Hf2TiCN2 in Imm2, (010) surface, 4.5 Å film
functional: r2SCAN meta-GGA
vacuum work function: 2.43 eV

Cd$_{2}$Te$_{3}$Zn in Pm
functional: r2SCAN meta-GGA
volumetric mass density: 5.666 g/cc
average nearest-neighbor distance: 2.726 angstrom
unit-cell edge length a: 7.860 angstrom
b-axis lattice constant: 4.520 angstrom
c lattice constant: 11.10 angstrom
cell angle beta (conventional cell): 90.07 deg

B$_{2}$Mo$_{3}$ in P4/mbm
functional: DFT (PBE)
unit-cell edge length a: 6.024 angstrom
c lattice constant: 3.161 angstrom
volumetric mass density: 8.961 g/cc
average nearest-neighbor distance: 2.199 angstrom
minimum distance between any two atoms: 1.920 angstrom
experimental value: a = 6, c = 3.1 Å (tetragonal), density = 9.07 g/cm³ (tetragonal, theoretical density)

rammelsbergite (nickel diarsenide) in Pnnm, Mn$_\text{Ni}$, Mn doping level: 25%
functional: DFT-LDA
unit-cell edge length a: 4.972 angstrom
b-axis lattice constant: 5.798 angstrom
c lattice constant: 3.188 angstrom
⟨d⟩ from the doped site to its 6 NNs: 2.298 angstrom
volume change per atom: -1.692 %

willemite-II trisilicon tetranitride, neutral V$_\text{N}$, 28-site supercell, μ_N at the N-rich limit
functional: DFT (PBEsol)
remark: doubtful: it includes the strain energy of another functional's geometry
formation energy: 5.50 eV

Cd$_{3}$HgMgTe$_{5}$ in Imm2, (100) slab, 7.0 Å thick
functional: DFT-LDA
ionization potential (IP): 5.35 eV

zinc-blende Si$_{0.5}$Ge$_{0.5}$ in F$\bar{4}$3m
functional: HSEsol
calculated VBM–CBM gap: 1.08 eV
experimental value: Si0.5Ge0.5 (alloy, amorphous): optical gap = 1.43 eV (film, hydrogenated a-Si,Ge:H, about 50 at.% Ge, magnetron sputtered, Tauc plot)

cubic dimagnesium germanide, Ag$_\text{Mg}$, 1 of 32 replaced
functional: DFT (PBEsol)
calculated HOMO-LUMO gap: 0.000 eV

InN$_{2}$Y in P4/mmm
functional: rev-vdW-DF2
V/N: 14.0 Å^3/atom

K2WBr5Cl in I4mm
functional: DFT (PBEsol)
remark: doubtful: it includes the strain energy of another functional's geometry
formation energy from the elements: -1.18 eV/atom

AlCHfNb in P$\bar{3}$m1, B$_\text{C}$ (next to 6 Hf), 1 of 8 replaced
functional: r²SCAN+SOC
density of states within about 0.4 eV of the Fermi energy: 0.352 states/eV per atom

Cd2PCl in P3m1, (11-20) surface, 4.3 Å film
functional: SCAN
E$_{vac}$ − E$_{CBM}$: 3.67 eV

MoSeTe in P63mc
functional: DFT-LDA
m$_{h}$* (harmonic average over directions): 0.968 m_e
Hill shear modulus: 36.23 GPa
modulus of elasticity (Hill average): 87.58 GPa
elastic constant C$_{11}$: 163.3 GPa
elastic constant C$_{12}$: 40.10 GPa

AgAl$_{4}$Ni$_{2}$Ru in R$\bar{3}$m
functional: DFT (PBE)
unit-cell edge length a: 4.224 angstrom
c lattice constant: 21.04 angstrom

PbSb$_{2}$Te$_{4}$ in R$\bar{3}$m, freestanding sheet, 2-layer stack
functional: rev-vdW-DF2
ionization potential (IP): 4.96 eV

monoclinic zirconium oxide, (001) slab, 8.0 Å thick
functional: DFT (PBE)
average nearest-neighbor distance: 2.005 angstrom
z$_{max}$ − z$_{min}$ of the slab's atomic positions: 7.302 angstrom
minimum distance between any two atoms: 1.977 angstrom